DFT results

Task: estimate the LC-ωPBE-D3(BJ)/SMD//B3LYP-D4 with no outer waters result for the aqueous conversion of [RuO2F2(H2O)] (trigonal bipyramidal, triplet) to [RuOF2(OH)2] (trigonal bipyramidal, singlet) (balancing H2O in the liquid state) (remark: not checked against measurements).
Answer: standard Gibbs energy change at 25 °C 18.2 kJ/mol

Task: estimate the ωB97M-V/SMD//B3LYP-D4 with 12 explicit outer waters and a learned potential's vibrations result for the aqueous conversion of [Ni(C2H6O2)(H2O)4]²⁺ (octahedral, triplet, ligand bound by 2 alcohol OH, protonated at coordinated alcohol O ×2) to [Ni(C2H6O2)(H2O)5]²⁺ (octahedral, triplet, ligand bound by 1 alcohol OH, protonated at alcohol O and coordinated alcohol O) (balanced by liquid water; ligand, in any protonation state: ethylene glycol) (remark: not checked against measurements; unsure by about 10 kJ/mol).
Answer: standard Gibbs energy change at 25 °C 8.0 kJ/mol

Task: estimate the LC-ωPBE-D3(BJ)/SMD//B3LYP-D4 with no outer waters result for the aqueous conversion of [Fe(C7H3NO4)(H2O)3]⁺ (distorted octahedral, sextet, ligand bound by 2 carboxyl O and 1 ring N) to [Fe(C7H3NO4)(H2O)4]⁺ (pentagonal bipyramidal, sextet, ligand bound by 2 carboxyl O and 1 ring N) (balanced by liquid water; ligand, in any protonation state: dipicolinate) (remark: not checked against measurements).
Answer: standard Gibbs energy change at 25 °C 18.6 kJ/mol

Task: estimate the r2SCAN-D4/SMD//B3LYP-D4 with no outer waters result for the aqueous conversion of [Ta(C6H6O7)(OH)3(H2O)] (distorted octahedral, singlet, ligand bound by 1 alcohol O and 1 carboxyl O, protonated at carboxyl O ×2) to [Ta(C6H6O7)(OH)3] (octahedral, singlet, ligand bound by 1 alcohol O and 2 carboxyl O, protonated at carboxyl O ×2) (balanced by liquid water; ligand, in any protonation state: citrate) (remark: not checked against measurements).
Answer: standard Gibbs energy change at 25 °C 0.4 kJ/mol

Task: estimate the PBE0-D3(BJ)/SMD//B3LYP-D4 with no outer waters result for the aqueous conversion of [Ti(C7H4O3)(OH)2(H2O)2] (distorted octahedral, singlet, ligand bound by 1 carboxyl O and 1 phenolic O) to [Ti(C7H5O3)(OH)3] (trigonal bipyramidal, singlet, ligand bound by 1 carboxyl O and 1 phenolic O, protonated at carboxyl O) (balanced by liquid water; ligand, in any protonation state: salicylate) (remark: not checked against measurements).
Answer: standard Gibbs energy change at 25 °C 4.3 kJ/mol

Task: estimate the ωB97M-V/SMD//B3LYP-D4 with no outer waters result for the aqueous conversion of [CoCl3(H2O)3] (octahedral, singlet) to [CoCl3(H2O)2] (trigonal bipyramidal, quintet) (balancing H2O in the liquid state) (remark: not checked against measurements).
Answer: standard Gibbs energy change at 25 °C 15.4 kJ/mol

Q: What does ωB97M-V/SMD//B3LYP-D4 with no outer waters give for the aqueous conversion of [WO(OH)3(H2O)2] (distorted octahedral, doublet) to [WO(OH)3(H2O)] (trigonal bipyramidal, doublet) (balancing H2O in the liquid state) (remark: not checked against measurements)?
A: The standard Gibbs energy change at 25 °C is -7.4 kJ/mol.

Q: What does r2SCAN-D4/SMD//B3LYP-D4 with no outer waters give for the aqueous conversion of [In(HO2)(OH)(H2O)4]⁺ (octahedral, singlet, ligand bound by 1 O, protonated at O) to [In(HO2)(OH)(H2O)3]⁺ (trigonal bipyramidal, singlet, ligand bound by 1 O, protonated at O) (balanced by liquid water; ligand, in any protonation state: peroxide) (remark: not checked against measurements)?
A: The standard Gibbs energy change at 25 °C is 19.6 kJ/mol.

Q: What does PBE0-D3(BJ)/SMD//B3LYP-D4 with no outer waters give for the aqueous conversion of [Zr(HPO4)(H2PO4)(OH)(H2O)4] (pentagonal bipyramidal, singlet, ligand bound by 2 phosphoryl O, protonated at phosphoryl O ×3) to [Zr(HPO4)(H2PO4)(OH)(H2O)3] (pentagonal bipyramidal, singlet, ligand bound by 3 phosphoryl O, protonated at phosphoryl O ×3) (balanced by liquid water; ligand, in any protonation state: phosphate) (remark: not checked against measurements)?
A: The standard Gibbs energy change at 25 °C is -15.7 kJ/mol.

Task: estimate the LC-ωPBE-D3(BJ)/SMD//B3LYP-D4 with no outer waters result for the aqueous conversion of [As(HPO4)(OH)4]⁻ (trigonal bipyramidal, singlet, ligand bound by 1 phosphoryl O, protonated at phosphoryl O) to [AsO(HPO4)(OH)2]⁻ (tetrahedral, singlet, ligand bound by 1 phosphoryl O, protonated at phosphoryl O) (balanced by liquid water; ligand, in any protonation state: phosphate) (remark: not checked against measurements).
Answer: standard Gibbs energy change at 25 °C -4.7 kJ/mol

Q: What does LC-ωPBE-D3(BJ)/SMD//B3LYP-D4 with no outer waters give for the aqueous conversion of [Zn(CH3S)(H2O)4]⁺ (distorted trigonal bipyramidal, singlet, ligand bound by 1 thiol S) to [Zn(CH3S)(H2O)3]⁺ (tetrahedral, singlet, ligand bound by 1 thiol S) (balanced by liquid water; ligand, in any protonation state: methanethiolate) (remark: not checked against measurements)?
A: The standard Gibbs energy change at 25 °C is -9.9 kJ/mol.

Task: estimate the ωB97M-V/SMD//B3LYP-D4 with no outer waters result for the aqueous conversion of [NbOCl2(OH)(H2O)2] (distorted octahedral, singlet) to [NbOCl2(OH)(H2O)] (square pyramidal, singlet) (balancing H2O in the liquid state) (remark: not checked against measurements).
Answer: standard Gibbs energy change at 25 °C 19.9 kJ/mol